At the r2SCAN+rVV10 level, hexagonal LaCl3 (P6_3/m, hexagonal) (at a temperature of 300 K) shows a κph of 2.7 W m-1 K-1, a lattice thermal conductivity κl in the absence of isotopic disorder of 2.7 W m-1 K-1, a phonon thermal conductivity κph in grains of size 100 nm of 2.0 W m-1 K-1, a phononic thermal diffusivity of 1.8 mm²/s, a CV/V of 1.49 MJ/(m³ K) and a heat-capacity-weighted anharmonic phonon linewidth as a percentage of frequency of 2.1.
At the r²SCAN level, Br4 Li2 Zn1 (Pnma, orthorhombic) (remark: without LO-TO splitting) shows a top zone-centre optical mode of 303 1/cm.
According to r²SCAN, 15R-SiC (R3m, rhombohedral) has a NLO coefficient d_powder of 6.04 pm/V, a maximum SHG coefficient d for parallel pump and harmonic polarizations of 9.82 pm/V and a Miller δ of 0.034 pm/V.
At the r²SCAN level, GaAl7N8 (Cm) (remark: signs depend on the cell's orientation) shows an electronic contribution to the Pockels coefficient r11 of -0.55 pm/V, an electronic contribution to the Pockels coefficient r21 of -0.04 pm/V, an electronic contribution to the Pockels coefficient r31 of -0.05 pm/V, an electronic contribution to the Pockels coefficient r53 of -0.05 pm/V, an electronic contribution to the Pockels coefficient r62 of -0.04 pm/V and an electronic contribution to the Pockels coefficient r23 of -0.08 pm/V.
At the r2SCAN+SOC level, electrons as charge carriers in Al1 Bi1 F6 (R-3, rhombohedral) (remark: The electrons are so heavy that they may hop rather than move in bands, which the calculation assumes) shows a S at carrier concentration 1e+18 cm⁻³ and T = 300 K of -781 μV/K, a S at carrier concentration 1e+19 cm⁻³ and T = 300 K of -583 μV/K, a S at carrier concentration 1e+20 cm⁻³ and T = 300 K of -385 μV/K and a S at carrier concentration 1e+21 cm⁻³ and T = 300 K of -191 μV/K.
According to r2SCAN+rVV10, Hg1 K4 P2 (R-3m, rhombohedral) (at a temperature of 300 K) has a median mean free path of heat-carrying phonons of 30 nm, a median group speed of heat-conducting phonon modes of 1.7 km s⁻¹ and a median lifetime of heat-carrying phonons of 15 ps.
At the r2SCAN+U level, Ba1 Ni1 O6 Sr1 W1 (F-43m, cubic) shows an average on-site force constant of Ba of 138 N/m, an average on-site force constant of Sr of 68 N/m, an average on-site force constant of Ni of 177 N/m, an average on-site force constant of W of 637 N/m and an average on-site force constant of O of 202 N/m.
According to r2SCAN+U, Cr1 Fe1 Ir1 O6 (P-31c, trigonal) (remark: without LO-TO splitting) has a top zone-centre optical mode of 702 1/cm.
According to HSE06+SOC, Ge1 Pt1 Se3 (C2/m, monoclinic) has a Seebeck coefficient along the most conductive principal axis at 900 K without doping of -207 μV/K, a S (undoped, second-best conducting axis, 900 K) of -549 μV/K and a Seebeck coefficient S of the undoped material at 900 K along the principal axis of lowest conductivity of -272 μV/K.
According to r²SCAN, Pd3 S8 Ta2 (Pbam, orthorhombic) (at a temperature of 300 K) has a κph of 15 W m-1 K-1, a lattice thermal conductivity κl in the absence of isotopic disorder of 16 W m-1 K-1, a phonon thermal conductivity κph in grains of size 100 nm of 7.6 W m-1 K-1, a phononic thermal diffusivity of 8.6 mm²/s, a CV/V of 1.76 MJ/(m³ K) and a heat-capacity-weighted anharmonic phonon linewidth as a percentage of frequency of 0.63.
According to r2SCAN+SOC, electrons as charge carriers in In1 Na3 O8 P2 (C2/m, monoclinic) has a S at carrier concentration 1e+18 cm⁻³ and T = 600 K of -503 μV/K, a S at carrier concentration 1e+19 cm⁻³ and T = 600 K of -307 μV/K and a S at carrier concentration 1e+20 cm⁻³ and T = 600 K of -132 μV/K.
According to r2SCAN+rVV10, Sb1 Sc1 Te3 (Pnma, orthorhombic) (at a temperature of 600 K) has a phonon frequency below which 50% of the heat is carried for a grain size of 100 nm of 38 1/cm and a phonon frequency below which 90% of the heat is carried for a grain size of 100 nm of 89 1/cm.
At the r²SCAN level, B4 C3 Ni4 Y3 (I4/mmm, tetragonal) shows an average frequency weighted by the Y partial VDOS of 173 1/cm, an average frequency weighted by the Ni partial VDOS of 219 1/cm, an average frequency weighted by the B partial VDOS of 541 1/cm and an average frequency weighted by the C partial VDOS of 564 1/cm.
According to r2SCAN+SOC, O2 Pb1 Pd1 (Imma, orthorhombic) (remark: The undoped crystal's own electrons and holes change the coefficient by 10 μV/K or more up to 10¹⁹ per cm³ at 300 K, up to 10²⁰ at 600 K and up to 10²⁰ at 900 K, and the second set's often at heavier doping and lower temperature too. Those values hang on the overlap, and on giving electrons and holes the same relaxation time. r2SCAN can close a real gap. HSE06 gives these bands a gap of 0.94 eV) has a σaa/τ at zero doping and T = 300 K of 1.2 ×10¹⁸ per Ω m s, a σaa/τ at zero doping and T = 600 K of 2.8 ×10¹⁸ per Ω m s, a σaa/τ at zero doping and T = 900 K of 4.8 ×10¹⁸ per Ω m s, an intrinsic σ/τ along b at room temperature of 0.88 ×10¹⁸ per Ω m s, an intrinsic σ/τ along b at 600 K of 2.5 ×10¹⁸ per Ω m s and an intrinsic σ/τ along b at 900 K of 5.0 ×10¹⁸ per Ω m s.
At the r2SCAN+rVV10 level, O1 Sb2 Se2 (C2/m, monoclinic) (at a temperature of 300 K) shows a third-order anharmonic force in classically sampled thermal configurations as a percent of the harmonic force of 17, a 4ph percentage of the scattering rate of heat-carrying modes of 12 and a coherences' conductivity κC as a percentage of total lattice thermal conductivity of 10.
According to r2SCAN+rVV10, As4 Ba3 Mg2 (C2/m, monoclinic) (at a temperature of 600 K) has a third-order anharmonic force in classically sampled thermal configurations as a percent of the harmonic force of 28, a 4ph percentage of the scattering rate of heat-carrying modes of 14 and a coherences' conductivity κC as a percentage of total lattice thermal conductivity of 10.
According to r²SCAN, O4 Se1 Sr1 (P2_1/c, monoclinic) has a vibrational free energy at 50 K of 69 meV atom⁻¹, a vibrational free energy at 100 K of 66 meV atom⁻¹, a vibrational free energy at 200 K of 54 meV atom⁻¹, a vibrational free energy at 298 K of 34 meV atom⁻¹, a vibrational free energy at 600 K of -63 meV atom⁻¹ and a vibrational free energy at 1000 K of -246 meV atom⁻¹.
At the r2SCAN+U level, MnFeSi2O6 (C2/c) shows an average on-site force constant of Mn of 141 N/m, an average on-site force constant of Fe of 182 N/m, an average on-site force constant of Si of 723 N/m and an average on-site force constant of O of 319 N/m.
According to r2SCAN+rVV10, B1 Se3 Sn1 (P1, triclinic) (at a temperature of 300 K) has a lattice thermal conductivity along the a axis of 1.6 W m-1 K-1, a b-axis lattice thermal conductivity of 0.91 W m-1 K-1 and a lattice part of the thermal conductivity along c of 1.0 W m-1 K-1.
According to r2SCAN+U, F6 Ti1 V1 (Fm-3m, cubic) has a mean atomic volume of 15.0 A^3/atom.
According to r²SCAN, Ge3 Ni5 (C2/c, monoclinic) has a one-dimensional rms displacement of Ni atoms at 298 K of 0.089 Å and a one-dimensional rms displacement of Ge atoms at 298 K of 0.083 Å.
According to HSE06+SOC, Rh2TeO6 (P42/mnm) has an undoped electrical conductivity over relaxation time at 900 K of 0.0024 ×10¹⁸ per Ω m s.
At the r2SCAN+rVV10 level, RbKS (Pnma) shows a one-dimensional rms displacement of Rb atoms at 298 K of 0.166 Å, a one-dimensional rms displacement of K atoms at 298 K of 0.152 Å and a one-dimensional rms displacement of S atoms at 298 K of 0.142 Å.
At the r²SCAN level, Al2 C1 S1 (I-42d, tetragonal) (remark: without LO-TO splitting) shows a top zone-centre optical mode of 767 1/cm.
At the r²SCAN level, Al1 N2 Ti1 (P4/mmm, tetragonal) (remark: without LO-TO splitting) shows a top zone-centre optical mode of 620 1/cm.
At the r2SCAN+SOC level, Ag1 Cu1 In2 Se2 Te2 (C2, monoclinic) (remark: The undoped crystal's own electrons and holes change the coefficient by 10 μV/K or more up to 10¹⁸ per cm³ at 300 K, up to 10¹⁹ at 600 K and up to 10²⁰ at 900 K, and the second set's often at heavier doping and lower temperature too. Those values, of which some even have their sign reversed, hang on the gap, and on giving electrons and holes the same relaxation time. r2SCAN usually makes a gap too narrow. HSE06 gives these bands a gap of 0.65 eV) shows an undoped electrical conductivity over relaxation time at room temperature of 0.057 ×10¹⁸ per Ω m s, an undoped electrical conductivity over relaxation time at 600 K of 0.53 ×10¹⁸ per Ω m s and an undoped electrical conductivity over relaxation time at 900 K of 1.4 ×10¹⁸ per Ω m s.
At the r2SCAN+rVV10 level, In2 Te4 V1 (P-3m1, trigonal) (at a temperature of 300 K) shows a phonon frequency below which 50% of the heat is carried for a grain size of 100 nm of 45 1/cm and a phonon frequency below which 90% of the heat is carried for a grain size of 100 nm of 79 1/cm.
At the r2SCAN+U and HSE06 level, Bi6FeNb3O18 (P1) shows a high-frequency dielectric constant ε∞ of 5.54, an ionic contribution to the dielectric constant of 54.5, a refractive index (RI) of 2.35, an optical anisotropy Δn of 0.075, a normal-incidence reflectance below the band gap of 0.163 and an electronic polarizability αe of 55.1 Å³ per formula unit.
At the r2SCAN+U level, V 2p3/2 core electrons in GdFeO3-type YVO3 shows a VBM-referenced binding energy (BE) of 514.50 eV.
According to r²SCAN, Ta2GaC MAX phase has an αV/3 at 100 K of 4.2 ×10⁻⁶ K⁻¹, an αV/3 at 200 K of 6.0 ×10⁻⁶ K⁻¹, an αV/3 at room temperature of 6.7 ×10⁻⁶ K⁻¹, an αV/3 at 400 K of 7.1 ×10⁻⁶ K⁻¹, an αV/3 at 500 K of 7.4 ×10⁻⁶ K⁻¹ and an αV/3 at 700 K of 7.7 ×10⁻⁶ K⁻¹.
At the HSE06+SOC level, p-type carriers in O4 Pb1 Sr2 (Pbam, orthorhombic) shows a peak thermoelectric power factor per relaxation time at room temperature of 12 ×10¹⁰ W/(m K² s), a peak thermoelectric power factor per relaxation time at 600 K of 26 ×10¹⁰ W/(m K² s) and a peak thermoelectric power factor per relaxation time at 900 K of 32 ×10¹⁰ W/(m K² s).
At the PBEsol+SOC level, Fe1 P1 Ta1 (Pnma, orthorhombic) shows an a-axis resistivity at room temperature of 59 μΩ·cm, an electrical resistivity along the b axis at room temperature of 43 μΩ·cm and an electrical resistivity along the c axis at room temperature of 59 μΩ·cm.